Task: estimate the DD-r2SCAN result for F on O's site next to In on Sn's site in rutile SnO2 in P42/mnm (in its lowest form at each charge) (remark: the supercell may bias an open shell's anisotropy; not checked against measurements).
Answer: slope of the formation energy with tensile biaxial strain in the (001) plane (charge +1, Fermi level at the valence band top) -78 meV/% and slope of the formation energy with tensile strain under uniaxial stress along [100] (charge +1, Fermi level at the valence band top) -15 meV/%

Task: estimate the rev-vdW-DF2 result for CH$_3$CH$_2$CH$_3$* → CH$_3$CHCH$_3$* + H* on θ-CuAl$_2$(101) (Al/Cu-terminated) (remark: not checked against measurements).
Answer: reaction energy (each species adsorbed separately) 0.21 eV

Task: estimate the PBEsol on HSE06 geometries result for a pair made of Mn incorporated on the Ga sublattice and a F interstitial defect in GaN (charge +2, spin 1/2, about Cs symmetry, nucleus: Ga with 4 N at 1.93 to 2.00 Å, 3.21 Å from the atom with the most spin, mean of 2 alike) (remark: may be spin-contaminated; the isotropic part lacks core polarization).
Answer: isotropic ⁶⁹Ga hyperfine coupling a 11.3 MHz and axial ⁶⁹Ga hyperfine coupling b (A∥ = a + 2b) 0.79 MHz

Q: What does HSE06 give for an As interstitial defect in ordered Mg$_{0.5}$Zn$_{0.5}$Se in P$\bar{4}$m2, no. 115 (alloy with ordered site occupancies) (remark: the guest may have taken a host atom's site)?
A: The distance from the As atom to its nearest neighbour, Se (charge +3) is 2.40 Å and the distance from the As atom to its nearest neighbour, Se (charge +2) is 2.41 Å.

Task: estimate the DD-RSH-CAM result for interstitial F in wurtzite CdSe in P63mc (remark: a lower state may be missing; spin-orbit coupling matters here, and is left out; this method missed its lab check).
Answer: transition level above valence band (+1/-1) 0.61 eV

Q: What does r2SCAN ΔSCF on HSE06 geometries give for a Si atom (bonded to 3 O at 1.63 to 1.70 Å and 1 Si at 2.40 Å; 1.3 Å from the defect's centre; 0.7 Å into the amorphous SiO2 from the interface) at an O vacancy (charge 0; 1.9 Å into the amorphous SiO2 from the interface) in a stack of orthorhombic Hf0.5Zr0.5O2(100) on amorphous SiO2 (remark: atoms' shifts narrowly missed their lab check; one small model of the interface; the alloy is an ordered stand-in; the frozen core made Si's shifts 12% too large in test molecules)?
A: The core-level Si 2p binding-energy shift (relative to the mean line inside the amorphous SiO2 without the defect) is -0.67 eV.

Q: What does LAK on r2SCAN geometries give for an O atom (bonded to 1 Ga and 3 Zn; 3.66 Å from the defect) at an O vacancy holding one H (charge +1; as H on metal; the missing O was bonded to 2 Ga and 1 Zn; nearest metals Ga at 1.7 Å, Zn at 2.0 Å, Ga at 2.9 Å, Zn at 3.1 Å and Ga at 3.4 Å) in amorphous GaZnO_x (Ga/Zn = 1/5) (remark: such values missed their lab check; a learned potential made the glass)?
A: The quadrupole coupling C_Q of ¹⁷O is -2.66 MHz.

Q: What does r2SCAN+rVV10 give for a Si atom (bonded to C and 3 Cl, and to O of the surface) of intact adsorbed SiMeCl3 on am-HfO$_2$ with a surface OH concentration of 6.7 per nm² (areal coverage of 0.84 per square nanometer) (remark: one small patch, and a learned potential made the glass; at best metastable, as a reacted form is lower; a bond of the surface opens)?
A: The bond length Si-C is 1.85 Å, the shortest bond length Si-Cl is 2.11 Å, the longest bond length Si-Cl is 2.34 Å, the bond length Si-O (to the surface) is 1.64 Å and the height above the adsorbate-free surface's top heavy atom is 0.1 Å.

Q: What does rev-vdW-DF2 give for a 3-atom iron cluster supported on β-Si$_3$N$_4$(10$\bar{1}$0) bearing 4.5 NH$_2$ and 4.5 NH per square nanometre (lowest-energy structure found, unreacted with the surface) (remark: the same calculation in r2SCAN+rVV10 missed its lab check; may include a change of the surface itself; an atom lies within the surface; rests on an intact structure that is metastable against reacting with the surface; the flat form isn't level)?
A: The binding energy per atom against isolated adatoms (positive if bound) is 1.38 eV, the energy to detach one atom as an isolated adatom is 2.20 eV, the energy per atom relative to the bulk metal is 2.55 eV and the binding energy per atom against free atoms (positive if bound) is 2.48 eV.

Task: estimate the one-shot HSE06 on r2SCAN+rVV10 orbitals and geometries result for a free-standing (110) slab of monoclinic (P21/c) Hf$_{0.5}$Zr$_{0.5}$O$_2$ with 8 cation layers (Hf/Zr alternating plane by plane, after adsorption of 1 HF per side per 38 Å² cell) (remark: this method missed its lab check; sensitive to the arrangement of H; the k-mesh can miss a band edge).
Answer: ionisation energy (from the bulk band edge, face with the higher vacuum level) 8.47 eV and ionisation energy (from the bulk band edge, face with the lower vacuum level) 8.39 eV

Task: estimate the DD-r2SCAN result for Pt incorporated on the Zr sublattice in monoclinic ZrO$_2$ (overall spin moment 1 μB when the defect charge is -3, 0 μB when it is -4, metastable arrangement when it is -4) (remark: one charge is never the lowest (negative U); it has rearranged away from the named sites).
Answer: transition level above valence band (-3/-4) 5.04 eV and transition level below conduction band (-3/-4) 0.97 eV

Task: estimate the HSE06 (partly with r2SCAN force constants) + T-matrix and Boltzmann transport result for Cr incorporated on the Al sublattice in AlAs (charge state -1, 4 unpaired electrons, free-carrier scattering neglected) (remark: the same calculation in r2SCAN missed its lab check on dopants that give free carriers; the defect's scattering is probably a little low; leaves out scattering by the defect's spin or reorientation; from a small supercell, whose images affect the defect strongly; the force constants are rough).
Answer: lattice thermal conductivity at 300 K (1e17 defects/cm³) 99.0 W/(m K), lattice thermal conductivity at 300 K (1e18 defects/cm³) 91.2 W/(m K), lattice thermal conductivity at 300 K (1e19 defects/cm³) 61.1 W/(m K), lattice thermal conductivity at 300 K (1e20 defects/cm³) 23.0 W/(m K) and lattice thermal conductivity at 300 K (1e21 defects/cm³) 6.16 W/(m K)